Simulation summary

According to r2SCAN, a Ga atom (bonded to 4 O; 3.66 Å from the defect) at an O vacancy holding one H (charge +1; as H on metal; the missing O was bonded to 1 In and 2 Ga; nearest metals Ga at 1.6 Å, Ga at 2.8 Å, In at 2.8 Å, In at 2.9 Å and Zn at 3.2 Å) in amorphous phase of In-Ga-Zn-O with 1:2:1 cation stoichiometry (remark: such values missed their lab check; a learned potential made the glass) has a ⁷¹Ga quadrupolar coupling constant C_Q of 14.9 MHz and an electric-field-gradient (EFG) asymmetry η of 0.73.
According to HSE06 on r2SCAN geometries, a Ga atom (bonded to 4 O; to 5 O without the defect; 3.50 Å from the defect) at an O vacancy (charge +2; the missing O was bonded to 2 In and 1 Ga; nearest metals In at 2.2 Å, In at 2.3 Å, Ga at 2.8 Å, Ga at 3.3 Å and Ga at 3.5 Å) in amorphous In-Ga oxide (In:Ga = 1:2) (remark: such values missed their lab check; a learned potential made the glass; includes a lasting rearrangement of the glass) has a ⁷¹Ga quadrupolar coupling constant C_Q of 23.9 MHz.